amorphous 1:1:2 indium-gallium-zinc oxide, O atom (bonded to 2 Ga and 1 Zn; 3.53 Å from the defect) at an O vacancy (charge 0; the missing O was bonded to 2 Ga and 1 Zn; nearest metals Ga at 1.5 Å, Ga at 1.8 Å, Ga at 3.2 Å, Zn at 3.3 Å and Zn at 3.4 Å) / r2SCAN (remark: not checked against measurements; a learned potential made the glass; includes a lasting rearrangement of the glass; with the core hole its sign may differ) / initial-state O 1s core-level binding energy shift relative to the O average in the defect-free film: -0.07 eV / initial-state O 1s core-level binding energy shift relative to the same atom in the defect-free structure: -0.34 eV
tungstenite (WS2) in P6_3/mmc, hexagonal, Zn_i / DD-RSH-CAM (remark: a further charge may be stable; a lower state may be missing; this method missed its lab check) / highest stable defect charge state: 2 e / lowest stable net charge: 0.00 e
C6H6 on the Ru/Si-terminated CsCl-type RuSi(110) surface / detailed balance with unit sticking on r²SCAN+rVV10//rev-vdW-DF2 (remark: the same calculation in rev-vdW-DF2 missed its lab check on binding energies) / log10 of the rate constant for desorption in s⁻¹ at 200 °C: 8.5 / log10 of the rate constant for desorption in s⁻¹ at 300 °C: 9.9 / log10 of the rate constant for desorption in s⁻¹ at 400 °C: 10.8
originally bare (10-10) face of wurtzite-type ZnO after uptake of 8.9 HCl molecules per square nanometer, 1.34 nm² cell / r²SCAN+rVV10 (remark: a rebuilt layer, which a real surface needn't reach) / HOMO level of the slab's upper half relative to vacuum: -7.82 eV / lowest empty level of the top half of the slab, measured from vacuum: -5.95 eV